We ran transition-state theory on rev-vdW-DF2//r²SCAN+rVV10 on the etch step (*O)SiF3 + HF(g) + iPrOH(g) → *OH + CH3(CH(CH3)(OH))(g) + SiF4(g) (HF breaking the last Si-O back bond, with iPrOH as the proton's relay; once the site has reacted with 1 HF) on hydroxylated α-quartz SiO₂(0001) with 9.7 geminal silanols per nm² (1.44 nm² surface cell) (remark: r2SCAN+rVV10 missed its lab check on barriers) and found that its common logarithm of the elementary-step rate constant in s⁻¹ at 25 °C, referenced to the adsorbed state is -9.8, its common logarithm of the elementary-step rate constant in s⁻¹ at 250 °C, referenced to the adsorbed state is -1.0 and its common logarithm of the elementary-step rate constant in s⁻¹ at 600 °C, referenced to the adsorbed state is 3.7. When an isolated Fe adatom at the B-type step (triangular microfacet) on Rh(111) is calculated with transition-state theory on r²SCAN+rVV10 with PBEsol's prefactor (remark: this method missed its lab check on barriers; the slab's magnetism may be an artefact), the intralayer hop rate per path on the terrace, 25 °C is 8.1e+08 s⁻¹, the intralayer hop rate per path on the terrace, 100 °C is 4.2e+09 s⁻¹, the intralayer hop rate per path on the terrace, 250 °C is 2.7e+10 s⁻¹ and the intralayer hop rate per path on the terrace, 400 °C is 7.5e+10 s⁻¹. We ran HSE06 ΔSCF on r²SCAN geometries on the O atom (of those within 4 Å) whose 1s level changes most at an O vacancy holding one H (charge +1) in amorphous phase of In-Ga-Zn-O with 1:1:4 cation stoichiometry (remark: not checked against measurements; a learned potential made the glass; without the cell's charged background, about 0.2 eV higher per unit of positive charge; some sites include a lasting rearrangement of the glass) and found that its average O 1s chemical shift from the mean oxygen binding energy in the defect-free film (18 sites) is 0.30 eV, its lowest O 1s core-level shift among 18 sites, relative to the mean O 1s binding energy of the defect-free film is -0.86 eV, its highest O 1s core-level shift among 18 sites, relative to the mean O 1s binding energy of the defect-free film is 1.03 eV, its O 1s core-level shift (CLS) from the mean O 1s binding energy of the defect-free film, averaged over the 4 sites with 1 Ga and 3 Zn nearest neighbours is 0.27 eV and its O 1s core-level shift (CLS) from the mean O 1s binding energy of the defect-free film, averaged over the 4 sites with 2 In and 2 Zn nearest neighbours is 0.62 eV. We ran PBE0-D3(BJ)/SMD//B3LYP-D4 on the aqueous cleavage of the Ge-O bond of GeH2(GeH3)-OH (a cluster model of germanium) by OH⁻ (3 further explicit waters, etchant at 1 mol/L, associative path) (remark: this method missed its lab check; the change with temperature is unreliable) and found that its lg(k/s⁻¹) per bond from Eyring theory at 80 °C and c(etchant) = 1 mol/L is 5.0. We ran DD-r²SCAN on an O interstitial defect (Oᵢ) in wurtzite aluminium nitride (P6₃mc) (net magnetization 0 μB (q = 0), 1 μB (q = -1)) (remark: one charge is never the lowest (negative U); the carrier changes its orbital on the way; one vibration describes it poorly; such barriers missed their lab check, and real ones can be far lower) and found that its classical h⁺ capture barrier (CCD curve crossing, q_initial = -1) is 1.07 eV. When ZnO:As (P63mc, [As] = 1.2×10²¹ cm⁻³, 2.78% of Zn sites) (neutral-dopant supercell, cell held at the pristine r2SCAN lattice, mirror-only site symmetry, spin-orbit coupling omitted) is calculated with HSE06 on r²SCAN geometries (remark: this method missed its lab check; another form is close in energy, and other methods may prefer it), the computed shift in bandgap energy from the undoped to the doped crystal (host-like band edges) is 0.118 eV. When a H–vacancy defect pair (Hᵢ–v_Cu) in red copper oxide (Pn-3m) (charge 0, C3v symmetry, local vibrational mode: the 4th highest of 5, mostly of atoms other than the defect's H, 2-fold degenerate, in a phonon gap) is calculated with r2SCAN (remark: may depend on the cell's size and k-points), the fraction of the mode's kinetic energy on one O atom 1.03 Å from the defect H atom is 0.61, the fraction of the mode's kinetic energy on a nearby O atom (largest contribution among 4 such atoms) is 0.08, the modal KE fraction (nearby O, 2nd highest value of 4) is 0.06, the fraction of the mode's kinetic energy on a nearby O atom (3rd largest contribution among 4 such atoms) is 0.06, the mode kinetic energy fraction on the 4th-largest contributor of 4 nearby O atoms is 0.03 and the fraction of the mode's kinetic energy localized on the defect's H atom is 0.03. We ran HSE06 on r²SCAN+rVV10 geometries on the 180° DW on (010) in o-Hf₀.₉₂₉Ce₀.₀₇₁O₂ (Pca21) (tetragonal distortion pattern reversed across the wall, polar layers aligned, Pbca-like at the wall, single random configuration of 168 sites) (remark: not checked against measurements) and found that its domain wall formation energy per unit area is -20 mJ/m².